Task: estimate the rev-vdW-DF2//r2SCAN+rVV10 result for the reaction Hf(acnac)* + F* + Hacnac(g) → Hf(acnac)2* + HF(g) (acnac = 4-iminopent-2-en-2-olate) at a top Hf atom (originally bonded to already come out onto the surface, 6.3 Å from its site, and has 6 F) on fluorinated monoclinic HfO2(-111), with 18.3 F per nm² (in a rebuilt form of the surface, 1.31 nm² cell) (remark: not checked against measurements; the surface has many rebuilt forms, and lower ones may exist; the surface is metastable, as it has a lower form).
Answer: ΔE$_{uptake}$ of the ligand -0.70 eV

Q: What does r2SCAN+rVV10 give for the reaction Al* + F* + HCl(g) → AlCl* + HF(g) at a top Al atom (originally bonded to 3 O and 3 F) on fluorinated α-Al2O3(0001), with 15.3 F per nm² (1.37 nm² cell) (remark: not checked against measurements)?
A: The ΔE$_{uptake}$ of the ligand is 1.15 eV.

Task: estimate the RPBE//r2SCAN+rVV10 result for the reaction Al(CH3)* + F* + Al(CH3)3(g) → Al(CH3)2* + AlF(CH3)2(g) at a top Al atom (originally bonded to 5 F) on a-AlF$_{3}$ (lateral cell area of 1.39 nm²) (remark: not checked against measurements; a state may be metastable; one site of one small amorphous model).
Answer: ΔE$_{uptake}$ of the ligand 1.08 eV